| Formula | Symmetry | System | Theory | Remark | Result |
|---|---|---|---|---|---|
| orthorhombic Ba2SiO4 | Pnma | Ge substituting for Si, 1 in 4 | HSE | - | ΔE_sub 3.86 eV |
| Se5V | - | Ti incorporated on the vanadium sublattice (Ti_V) in a sheet, 1/6 substitution | HISS | doubtful: this k-mesh is coarse for a metal | work function Φ 4.53 eV |